compound; space group; functional; formation energy from the elements [eV/atom]; experiment
BaZn₂; P6/mmm, hexagonal; r2SCAN; -0.20; -
Y2PtC; P63/mmc; r2SCAN; -0.74; -
Cs₂ZnSb₄; I-42d, tetragonal; PBE; -0.27; -
Ba(ClO2)2; C2; r2SCAN; -0.85; Ba(ClO2)2 (phase not stated): formation enthalpy = -662 kJ/mol (298.15 K)
Li₄AuN; Pmma, orthorhombic; r2SCAN; -0.40; -
Cs₅(N₃)Cl₄; P4/mmm, tetragonal; r2SCAN+rVV10; -1.64; -
NaPH₂; P2₁/m, monoclinic; r2SCAN+rVV10; -0.26; -
Sc₂Zr₃Si₃; P6₃/mcm, hexagonal; PBEsol; -0.86; -
TlI₃; C2/m, monoclinic; r2SCAN; -0.37; -
Hg₄Sc₂O₅; C2/m, monoclinic; r2SCAN; -1.83; -
CaBrCl; Pca2₁, orthorhombic; r2SCAN+rVV10; -2.54; -
BiInSe₃; R3m, rhombohedral; r2SCAN; -0.55; -